| Compound | Symmetry | Case | Theory | Theoretical bandgap [eV] |
|---|---|---|---|---|
| lutetium niobate (LuNbO4) | Cmmm | - | HSE06 | 3.67 |
| Nb1 S6 Sn1 Ti1 | P3m1 | +2% strain along [11-20], no Poisson relaxation | LDA | 0.00 |